Simulation summary

NiIrMnNb (space group Pmmm) | r2SCAN+rVV10 | E_f -0.38 eV per atom
Rh₇Ti (space group Fm3̄m) | r2SCAN+rVV10 | E_f -0.36 eV per atom
tulameenite (CuPt₂Fe) | WC (remark: doubtful: it includes the strain energy of another functional's geometry) | E_f -0.20 eV per atom
Hf₂TiCN₂ (space group I4mm) | PET-OMAD-S (machine-learned potential) | E_f -1.64 eV per atom
SnMo₃W₃Ge (space group R3) | PET-MAD-S 1.6 (machine-learned potential) | E_f 0.13 eV per atom
AgW₇ (space group C2/m) | DFT (r2SCAN) | E_f 0.32 eV per atom
V5Pb (space group Cmmm) | hybrid DFT (HSE06) | E_f 0.07 eV per atom
Na₂CN₂ (space group C2/m) | DFT (r2SCAN) | E_f -0.60 eV per atom
HfAu5Al4 (space group P4/mmm) | vdW-DF2 | E_f -0.28 eV per atom
Al₄Ga₃InN₈ (space group P3m1) | DFT (r2SCAN) | E_f -1.02 eV per atom
Ca₃NP (space group P6₃/mmc) | PET-MAD-S 1.6 (machine-learned potential) | E_f -1.09 eV per atom
Mg4GaNbO8 (space group F-43m) | DFT (r2SCAN) | E_f -2.87 eV per atom
Zr₂HfSiO₈ (space group I4̄2m) | DFT-LDA (remark: doubtful: it includes the strain energy of another functional's geometry) | E_f -3.70 eV per atom
NbAlO₄ (space group Pnc2) | SevenNet-l3i5 (machine-learned potential) | E_f -2.70 eV per atom
B₃AlP₂Sb₂ (space group P3m1) | WC (remark: doubtful: it includes the strain energy of another functional's geometry) | E_f 0.13 eV per atom
Ba₄Si₃O₁₀ (space group I4/mmm) | MACE-MPA-0 (machine-learned potential) | E_f -2.65 eV per atom
BaCa8As6 (space group R-3) | WC (remark: doubtful: it includes the strain energy of another functional's geometry) | E_f -1.15 eV per atom
ZnSr₂Se₂F₂ (space group P4̄m2) | DFT-LDA | E_f -2.74 eV per atom
Sc2Pd3In2 (space group R-3m) | optB88-vdW (remark: doubtful: it includes the strain energy of another functional's geometry) | E_f -0.73 eV per atom
Sr2Zn3CdO6 (space group C2) | DFT (r2SCAN) | E_f -1.96 eV per atom
Ti₂ZrN (space group Cmmm) | SevenNet-l3i5 (machine-learned potential) | E_f -0.98 eV per atom
Hg₆BeSe₅Te₂ (space group R3m) | hybrid DFT (HSE06) | E_f -0.32 eV per atom
AlGa₃P₂Sb₂ (space group P3m1) | OFR2 | E_f -0.28 eV per atom
TaNbCN (space group P-6m2) | MS1 | E_f -0.64 eV per atom
Ni₂Si (space group Fm3̄m) | DFT-LDA | E_f -0.40 eV per atom [experiment: Ni2Si (Pnma): formation enthalpy -140.7 kJ/mol (298 K)]
WNbS₃Te (space group P3m1) | MS-B86bl (remark: doubtful: it includes the strain energy of another functional's geometry) | E_f -0.64 eV per atom
Sn₂Cd₂MgTe₅ (space group I4̄m2) | DFT (PBEsol) | E_f -0.28 eV per atom
Ti4RhCu3 (space group P4mm) | SevenNet-0 (machine-learned potential) | E_f -0.30 eV per atom
ZrSn2Te6 (space group R-3) | rVV10 (remark: doubtful: it relaxed to a cell whose proportions differ from the given one's by over 8%) | E_f -0.30 eV per atom
Zr3SnH (space group Pm-3m) | BEEF-vdW | E_f -0.41 eV per atom
IrNaSe₂ (space group R3m) | DFT-LDA | E_f -0.58 eV per atom
Au₂RuAg (space group I4̄m2) | hybrid DFT (HSE06) | E_f 0.34 eV per atom